Task: estimate the PBEsol on r²SCAN+rVV10 geometries result for a free-standing (101) film of 6 cation layers cut from polar orthorhombic (Pmn21) HfO2 (indexed on a 3.4 × 5.1 × 3.8 Å cell, with 1 H2O taken up on each face per 26 Å² cell, faces named by its polarization as cut) (remark: not checked against measurements; the film left that phase as it relaxed, and what it became depends on the search).
Answer: surface excess energy per unit area relative to the parent crystal and gaseous H₂O at 0 K, averaged over both sides 0.291 J m-2 and formation energy relative to monoclinic P21/c bulk and gas-phase H₂O at 0 K 194.1 meV per cation

Q: What does r²SCAN+rVV10 on rescaled r²SCAN geometries give for the V_Si–I complex in RuSi (ruthenium monosilicide) (space group Pm3̄m) (I next to 8 Ru and 6 Si, including the vacancy's formation, I taken from I2 gas, removed Si referred to the pure element) (remark: not checked against measurements)?
A: The heat of solution without zero-point correction is 6.27 eV and the ΔE_sol (with r2SCAN ZPE correction) is 6.30 eV.

Q: What does r2SCAN give for an O atom (bonded to 1 In and 2 Ga; to 2 In and 2 Ga without the defect; 2.13 Å from the defect) at an O vacancy (charge 0; the missing O was bonded to 1 In and 2 Ga; nearest metals In at 1.6 Å, Ga at 1.7 Å, Ga at 2.4 Å, Ga at 3.2 Å and Ga at 3.7 Å) in amorphous indium-gallium oxide (1:2 In:Ga) (remark: such values missed their lab check; a learned potential made the glass)?
A: The ¹⁷O C_Q is 6.10 MHz and the electric field gradient asymmetry parameter is 0.25.

Task: estimate the r2SCAN result for Li migration by the vacancy mechanism in OsAl (space group Pm-3m) (on Al's site, paired with a vacancy of Al, rich limits set by the pure elements or spontaneous vacancies, ignoring other compounds) (remark: this method missed its lab check; a lower, disordered structure isn't counted; a lower path may be missing; diffusion in real samples may be far faster).
Answer: activation energy of diffusion with equilibrium vacancies, Os-rich 5.31 eV and activation energy of diffusion with equilibrium vacancies, Al-rich 6.20 eV

Task: estimate the DD-r²SCAN result for a defect pair of a Si self-interstitial and a substitutional Sb atom in Si (elemental silicon) (net spin 1 μB at charge +2 and 0 μB at charge +1) (remark: it has rearranged away from the named sites; the pair isn't bound at some charges).
Answer: ΔQ (+2/+1) 2.05 amu^½ Å and max. atomic displacement, +2/+1 0.31 Å

Task: estimate the HSE06-D3(BJ) result for the band of the O-H stretch of weakly hydrogen-bonded OH bonded to Si (the lower in wavenumber of 2 such; one mode per cell) at the reacting site before the step O-HfBr3* + NH3 → O-HfBr2(NH2)* + HBr (earlier: HfBr4 binds at O-H and loses Br as HBr) on (101) surface of α-cristobalite SiO₂ with 4.9 Q³ silanols/nm² (1.6 nm² cell) (remark: such values missed their lab check in r2SCAN+rVV10).
Answer: ω_harm 3690 1/cm

Task: estimate the rev-vdW-DF2 result for a 1T-HfS₂-monolayer-supported Mg3 cluster (unreacted with the surface) (remark: the same calculation in r2SCAN+rVV10 missed its lab check).
Answer: relative energy of the upright or heaped isomer with respect to the flat-lying isomer -0.12 eV

Task: estimate the r²SCAN+rVV10 result for a free-standing (112) slab of tetragonal (P42/nmc) Hf₀.₅Zr₀.₅O₂ with 8 cation layers (indexed on a 3.6 × 3.6 × 5.2 Å cell, Hf and Zr in alternate planes, with 1 × (O replaced by 2 F) on each face per 37 Å² cell) (remark: not checked against measurements; it may have no barrier to the lower form; only metastable).
Answer: deviation of the cation interplanar spacing d_1,2 from its bulk value (planes indexed from the higher-vacuum-level surface) -9.9 %, deviation of the cation interplanar spacing d_2,3 from its bulk value (planes indexed from the higher-vacuum-level surface) 6.9 %, deviation of the cation interplanar spacing d_3,4 from its bulk value (planes indexed from the higher-vacuum-level surface) -1.4 %, deviation of the cation interplanar spacing d_4,5 from its bulk value (planes indexed from the higher-vacuum-level surface) 2.1 %, deviation of the cation interplanar spacing d_5,6 from its bulk value (planes indexed from the higher-vacuum-level surface) -1.8 % and deviation of the cation interplanar spacing d_6,7 from its bulk value (planes indexed from the higher-vacuum-level surface) 5.5 %

Task: estimate the r2SCAN result for a defect pair of P at the Si position and Cl at the C position in 4H-carborundum (space group P6₃mc) (4H polytype, charge +2, Cs symmetry, local vibrational mode: the highest of 3, mostly of atoms other than the defect's P, in a phonon gap) (remark: its lab check passed, but had no case like this).
Answer: harmonic vibrational wavenumber 702 1/cm and harmonic wavenumber for ¹²C → ¹³C isotopic substitution at a site 1.80 Å from the P atom of the defect 683 1/cm

Q: What does HSE06-D3(BJ)//r²SCAN+rVV10 give for the reaction SH* → S* + H* (decomposition of an adsorbed fragment; the group's H moves to a surface As atom that is bonded to its site) at two bonded surface atoms (Ga-SH and As-H) on otherwise clean GaAs(110) (1.35 nm² cell) (remark: r2SCAN+rVV10 missed its lab check on barriers)?
A: The Ea is 2.01 eV and the reverse reaction barrier is 0.71 eV.

Q: What does rev-vdW-DF2 give for the reaction Al(MeCp)Cl2* → AlCl2* + (MeCp)* on Al-terminated D023-ZrAl3(110)?
A: The Al-C bond length in the transition state (breaking bond) is 2.47 Å, the modulus of the imaginary harmonic frequency of the transition structure on a rigid slab is 45 1/cm, the Q_ads^TS (Bader, net) is -1.44 e and the zero-point energy correction to the forward activation energy is -0.04 eV.

Task: estimate the HSE06 result for Pd at the Zr position in monoclinic zirconium(IV) oxide (space group P2₁/c) (charge +2, spin 1, about C1 symmetry, nucleus: O with 3 Zr at 2.17 to 2.25 Å, 2.61 Å from the atom with the most spin) (remark: a lower, rearranged state exists).
Answer: ¹⁷O A-tensor eigenvalue of smallest magnitude 37.2 MHz, ¹⁷O A-tensor eigenvalue of intermediate magnitude 37.8 MHz, oxygen-17 hyperfine interaction tensor eigenvalue farthest from zero -148 MHz and core-polarization contribution to the ¹⁷O isotropic hyperfine coupling constant 52.9 MHz

Task: estimate the r2SCAN result for a-InGaZnO₄:Cl_i (charge -1, as a chloride ion, with Cl bonded to Zn at 2.63 Å, In at 2.69 Å, Zn at 2.81 Å, In at 2.96 Å) (remark: a learned potential made the glass).
Answer: largest harmonic vibrational wavenumber with only the defect atoms free to move 233 1/cm and net Bader charge of that chlorine atom -0.72 e

Task: estimate the HSE06//r²SCAN+rVV10 result for the removal of one surface atom as GeO(g) on Si₀.₅Ge₀.₅(100)-p(2×2) buckled dimers + 6.5 O/nm² (adsorbed on the bare surface) (1.23 nm² cell) (remark: not checked against measurements; a rebuilt layer, which a real surface needn't reach; an upper bound; one random arrangement of the alloy).
Answer: minimum removal energy over the sites sampled, any ligands coming from the surface 3.73 eV

Q: What does r2SCAN give for F transport along the Σ9 (114) symmetric [11̄0]-tilt grain boundary in face-centered cubic Ir (remark: this method missed its lab check)?
A: The migration energy of the F–vacancy pair on Ir sites along [11̄0] is 1.68 eV, the migration energy of the F–vacancy pair on Ir sites along [221̄] is 3.00 eV, the interstitial F migration energy along [11̄0] is 0.29 eV and the interstitial F migration energy along [221̄] is 3.00 eV.

Task: estimate the transition-state theory on r²SCAN+rVV10 with PBEsol's prefactor result for a single Pt adatom on Mo(100) (remark: this method missed its lab check on barriers; probably depends on the cell's size; the slab's magnetism may be an artefact; the prefactor is assumed, and may be tenfold off).
Answer: rate per path of the adatom exchange mechanism with a surface-layer atom at 25 °C 5.9e-07 s⁻¹, rate per path of the adatom exchange mechanism with a surface-layer atom at 100 °C 0.0032 s⁻¹, rate per path of the adatom exchange mechanism with a surface-layer atom at 250 °C 57 s⁻¹ and rate per path of the adatom exchange mechanism with a surface-layer atom at 400 °C 13000 s⁻¹

Q: What does HSE06 + one-dimensional multiphonon theory give for Sc at the Ge position in argutite (germanium(IV) oxide) (net spin 1 μB at charge 0 and 0 μB at charge -1) (remark: from an extrapolated curve; near or past the s-wave limit, so it only shows fast capture; such values missed their lab check badly, and real capture can be far faster)?
A: The direct nonradiative multiphonon hole capture cross section at room temperature, initial charge state -1 is 3.4e-14 cm², the direct nonradiative multiphonon hole capture cross section at T = 150 K, initial charge state -1 is 1.9e-14 cm², the direct nonradiative multiphonon hole capture cross section at T = 450 K, initial charge state -1 is 5.5e-14 cm², the direct multiphonon rate coefficient for hole capture at room temperature into the defect with initial charge q = -1 is 3.5e-07 cm³/s and the apparent activation energy Eσ for hole capture at charge -1, from the cross-section near 300 K is 0.03 eV.

Q: What does HSE06 on r²SCAN geometries give for an O atom (bonded to 3 In at 2.02 to 2.10 Å) in a-InGaZnO (In:Ga:Zn = 3:2:1) (defect-free, quenched sample 7) (remark: such values missed their lab check; a learned potential made the glass)?
A: The ¹⁷O C_Q is 5.62 MHz.

Q: What does r2SCAN give for O added to a threefold-coordinated Si atom (bonded to three C) near the interface of SiO₂ with the polar surfaces of 4H-SiC (model 3) (0.7 Å into the 4H-SiC from interface 1, the Si face, (0001), of 4H-SiC against SiO2) (remark: one site in one model; one charge is only metastable; a lower structure may be missing; the passivant also bonds to other atoms; the defect moves or rebonds away from this site; the same calculation in HSE06 missed its lab check)?
A: The position of the +1/0 charge transition level relative to the valence-band maximum of 4H-SiC is -0.42 eV.

Q: What does r²SCAN+rVV10 give for the reaction Ca-O + NH3 → Ca-NH2 + H-O of one molecule with one Ca-O bond in amorphous CaMgSi2O6 (at one 2.38 Å bond picked for a low transition state, with the attacked Ca bonded to 5 O, and the leaving O to 1 Si and 3 Ca at angles of 112°, 118° and 136° to the bond, with the molecule beside it, before it reacts) (remark: a learned potential made the glass; other bonds change too)?
A: The atoms-in-molecules (AIM) charge on the Ca undergoing attack is 1.64 e, the net atomic charge of the leaving O from Bader analysis is -1.57 e, the Bader charge of the molecule-derived N is -1.43 e and the net Bader charge on the transferring H is 0.50 e.

Task: estimate the BEEF-vdW on rev-vdW-DF2 geometries result for an ordered monolayer of C6H6O (R-OH → RO* + ½ H2, R = phenyl) on bare (111)-oriented nickel surface (3.85 molecules per nm², 2 per cell) (remark: not checked against measurements; uncertain by about 0.2 μB; a ring has leant over, and binds through its carbons).
Answer: spin moment of the ferromagnetic slab after coating minus that before -0.5 μB per molecule

Q: What does optB86b-vdW on r²SCAN geometries give for Ga solute in Mo₃Si (trimolybdenum silicide) (space group Pm3̄n) (rich limits set by the pure elements or spontaneous vacancies, ignoring other compounds) (remark: not checked against measurements)?
A: The activation energy for interstitial diffusion at equilibrium under Mo-rich conditions, referenced to the most stable site is 7.81 eV and the activation energy for interstitial diffusion at equilibrium under Si-rich conditions, referenced to the most stable site is 6.59 eV.

Q: What does LDA on r²SCAN+rVV10 geometries give for a polar Pca2_1 ZrO₂(111) slab between the (0001) faces of two ruthenium electrodes shorted together (6 cation planes thick, hcp Ru strained to fit the film, abrupt single-domain model, polarization counted from cubic fluorite, with 1/2 O removed and 1/2 F added for each outermost cation at its top interface, polarized away from the top interface) (remark: the same calculation in HSE06 missed its lab check)?
A: The conduction-band offset from the electrode Fermi level (P away from the interface) is 1.13 eV, the electron barrier Φe at the interface with positive bound polarization charge is 1.54 eV, the p-type Schottky barrier with polarisation pointing away from the interface is 2.64 eV and the depth of the valence-band maximum below the electrode Fermi level (P toward the interface) is 2.22 eV.

Task: estimate the r²SCAN on HSE06 geometries result for Tc at the Al position in AlN (aluminium nitride) (charge +2, spin 1, about C3v symmetry, nucleus: Al with 4 N at 1.86 to 1.97 Å, 3.07 Å from the atom with the most spin, mean of 3 alike).
Answer: ²⁷Al nuclear quadrupole coupling constant (NQCC) 10.3 MHz and ∫(ρ↑ − ρ↓) dV over the atom's Voronoi cell 0.011 electrons

Task: estimate the r2SCAN result for O on N's site next to a vacancy of Ga in wurtzite GaN (space group P63mc) (net spin 1 μB at charge +1 and 2 μB at charge 0) (remark: the spin is unsure; may be a broken-symmetry spin state; such values missed their lab check).
Answer: spectral width of the emission at T = 0 K (e⁻ capture, initial q = +1) 0.33 eV

Task: estimate the DLPNO-CCSD(T)/CBS//B3LYP-D4 plus ωB97M-V/SMD solvation result for the aqueous cleavage of the Al-P bond of AlCl2(H2O)-PH2 (a cluster model of AlP) by HF (3 further explicit waters, etchant at 1 mol/L, a path on which the metal first binds the new group) (remark: this method missed its lab check; the metal has fewer neighbors than in many solids, so may react far more easily than its film; the metal may hold too few waters; ωB97M-V's barriers on metals are below measured ones).
Answer: Gibbs free energy of activation ΔG‡ at 25 °C for the greatest climb from the reactants or any previously reached minimum 56.6 kJ/mol and log10 k (Eyring, per bond, k in s⁻¹, 25 °C, 1 M etchant) 2.9

Q: What does HSE06 give for interstitial hydrogen in amorphous indium gallium tin oxide (In:Ga:Sn = 4:1:1) (remark: a learned potential made the glass; not checked against measurements; the RPA puts such levels lower in energy; some of its traps are shallow in r2SCAN, and may ionise in a larger cell)?
A: The standard deviation of the ε(+1/-1) transition level across defect sites is 0.31 eV and the transition energy E(+1/-1), standard deviation over sites, after any downhill jump in each charge state is 0.29 eV.

Q: What does HSE06-D3(BJ)//r²SCAN+rVV10 give for the reaction OH* + MeOH → OMe* + H2O (surface group's replacement) on wurtzite-phase ZnO(0001) ALD starting surface with 5.6 bridging hydroxyls (OH) per nm² (1.08 nm² cell) (remark: not checked against measurements; a barrierless path may exist; the polar slab has an unscreened field; the product isn't quite the equation's; the saddle may be that of another motion)?
A: The activation energy with respect to the adsorbed reactant is 0.01 eV, the saddle-point energy relative to the separated reactants is -0.96 eV, the reverse activation energy from the adsorbed products is 0.32 eV and the overall activation energy, largest rise from any state to a later one, with desorption included is 1.31 eV.

Q: What does optB88-vdW//rev-vdW-DF2 give for I transfer from adsorbed SiICH₃ to the Si/Ti-terminated C54-TiSi₂(131) surface (unit cell with a < b < c) to give SiCH₃* and I* (remark: not checked against measurements)?
A: The ΔE of reaction with adsorbates at infinite separation is -0.88 eV.

Task: estimate the RPBE result for diffusion of the pair of substitutional Mo and a vacancy on Al sites in bulk L12 Al3Sc (remark: not checked against measurements).
Answer: activation energy for migration 1.91 eV

Task: estimate the r²SCAN on r²SCAN+rVV10 geometries result for a C atom (in C8H26N4Zr; bonded to 3 H and N; one of 8 alike) of reacted Zr(NMe2)4 (turned into C8H26N4Zr (with H2 from the slab, on O)) on hydroxylated anatase TiO₂(001) surface (4.7 terminal OH/nm²) (coverage 0.78 per nm²) (remark: the real surface's full reconstruction is left out; other products may be lower).
Answer: net Bader charge of the carbon atom in the ground state 0.28 e, Q_Bader of C (final state, incl. core-hole charge) -0.79 e, extra electrons in the adsorbate's Bader volumes with the core hole relative to the ground state (overestimate of charge transfer) 0.10 and difference between the highest and lowest initial-state C 1s shifts of like atoms 0.54 eV

Q: What does vdW-DF2 give for SiH3(NMe2) adsorbed on bare tetragonal W2N(001), of the β-Mo2N type (coverage 0.68 per nm², reacted: split into SiC2H6N (on W) and 3 × H (on W), 3 Si-H bonds opened) (remark: the same calculation in r2SCAN+rVV10 missed its lab check; the surface is metastable, as it has a lower form; other products may be lower)?
A: The reactive adsorption energy E_ads vs. gas-phase adsorbate (more negative = stronger binding) is -2.78 eV.